Computed values

amorphous Ge19Sn5Se76
functional: r2SCAN+rVV10
remark: a learned potential made the glass
electronic contribution to the dielectric constant: 6.29
static dielectric constant: 8.36

amorphous AlZrLaTiOx (Al:Zr:La:Ti = 56:17:16:11)
functional: r2SCAN+rVV10
remark: a learned potential made the glass
electronic contribution to the dielectric constant: 3.65
static dielectric constant: 14.3

amorphous Si94B6 oxide
functional: r2SCAN+rVV10
remark: a learned potential made the glass
electronic contribution to the dielectric constant: 2.14
static dielectric constant: 3.75

glassy SiAlZrOxNy (Si:Al:Zr = 79:12:9, O:N = 34:66)
functional: r2SCAN+rVV10
remark: a learned potential made the glass
electronic contribution to the dielectric constant: 3.81
static dielectric constant: 8.91

glassy In0.61Mg0.2Zn0.19O1.305
functional: r2SCAN+rVV10
remark: a learned potential made the glass
electronic contribution to the dielectric constant: 4.19
static dielectric constant: 14.6

glassy Ge0.05As0.11Se0.84
functional: r2SCAN+rVV10
remark: a learned potential made the glass
electronic contribution to the dielectric constant: 7.79
static dielectric constant: 10.3

amorphous Si51B37P12 oxide
functional: r2SCAN+rVV10
remark: a learned potential made the glass
electronic contribution to the dielectric constant: 2.18
static dielectric constant: 3.88

glassy B–C–N–H (38 at.% B, 31 at.% C, 20 at.% N and 11 at.% H, density 3.148 g/cm³)
functional: r2SCAN+rVV10
remark: a learned potential made the glass; the glass is under strong stress
electronic contribution to the dielectric constant: 8.08
static dielectric constant: 12.4

amorphous Hf73Si27 oxide
functional: r2SCAN+rVV10
remark: a learned potential made the glass
electronic contribution to the dielectric constant: 3.73
static dielectric constant: 14.0

glassy In0.55Ga0.17Zn0.17Si0.11O1.47
functional: r2SCAN+rVV10
remark: a learned potential made the glass
electronic contribution to the dielectric constant: 4.00
static dielectric constant: 13.9

amorphous La50Ti50 oxide
functional: r2SCAN+rVV10
remark: a learned potential made the glass
electronic contribution to the dielectric constant: 4.54
static dielectric constant: 24.5

glassy HfSiOxNy (Hf:Si = 65:35, O:N = 50:50)
functional: r2SCAN+rVV10
remark: a learned potential made the glass
electronic contribution to the dielectric constant: 5.00
static dielectric constant: 18.5